Calculated properties

When stannite-type Cu2ZnSiTe4 is calculated with evGW0@r2SCAN, the computed minimum vertical band gap is 0.935 eV. In the lab, it shows a band gap of 1.47 eV (stannite, 300 K, direct).

We ran PET-MAD-S 1.6 (machine-learned potential) on AgAlTe2 (I-42d) and found that its ΔEf is -0.45 eV/atom.

We ran DFT (PBEsol) on ordered AlAs0.75Sb0.25 (Pmm2) (+0.5% isotropic strain within the (001) plane) and found that its volume is 24.5 Å³ per atom.

We ran HISS on PtCd5 (P-6m2) and found that its D(E) averaged from about 0.2 eV below to about 0.2 eV above EF is 0.251 states/eV per atom.

We ran HSE06 hybrid DFT on MoAlOCl4 (C2) (using the MoTlOCl4 cell parameters) and found that its net spin moment is 0.43 μ_B/atom.

When Mg2YSi2 (P4/mmm) is calculated with HSE12, the computed electronic band gap is 0.00 eV.

We ran HSE06 hybrid DFT on Rb2NaCe3S6 (C2/m) and found that its largest atomic spin magnetic moment is 0.982 μB.

We ran r2SCAN meta-GGA on PtIr2Cu3 (P-6m2) (+0.75% isotropic strain within the (0001) plane) and found that its D(E) averaged from about 0.2 eV below to about 0.2 eV above EF is 1.071 states/eV per atom, its energy relative to the unstrained structure is 2.382 meV atom⁻¹ and its average in-plane stress (tensile positive) is 3.523 GPa.

We ran DFT (PBEsol) on AgHg2GaS4 (I-42m) and found that its ΔEf is -0.36 eV/atom.

We ran PET-MAD-S 1.6 (machine-learned potential) on Mg3Rh3Ge (R-3m) and found that its Hill-averaged shear modulus GH is 63.17 GPa, its Young's modulus E in the Hill approximation is 160.3 GPa, its elastic tensor component C11 is 211.5 GPa, its elastic tensor component C12 is 79.66 GPa, its elastic tensor component C13 is 71.92 GPa and its elastic tensor component C33 is 174.6 GPa.

When matlockite-type BaFCl ([001], [110] shear strain component = +3.6%) is calculated with r2SCAN meta-GGA, the lowest ω_opt(Γ) (< 0 if imaginary) is 81.79 1/cm, the average electronic part of the relative permittivity is 2.816 and the zero-frequency electronic refractive index (directional average) is 1.678. Experiment gives unstrained BaFCl (tetragonal, P4/nmm) a refractive index of 1.64 (single value).

When ordered ScTe0.5Se1.5 (P-4m2) is calculated with SevenNet-0 (machine-learned potential) (remark: without LO-TO splitting), the maximum zone-center phonon frequency (no LO-TO splitting) is 180 1/cm.